Simulation summary

compound & symmetry & method & direct absorption edge (α = 1 μm⁻¹) [eV] & calculated absorption onset relative to the band gap [eV] & direct absorption edge (α = 10 μm⁻¹) [eV] & optical absorption coefficient for vertical transitions at a wavelength of 589 nm [per μm] & ideal PCE at 0.5 μm absorber thickness (direct transitions only) [%] \\
\hline
sodium indium plutonium bromide NaIn$_2$PuBr$_6$ & R3, No. 146 & r²SCAN+rVV10 shifted to the HSE06 gap & 4.05 & 1.05 & 5.19 & 0.00 & 0.9 \\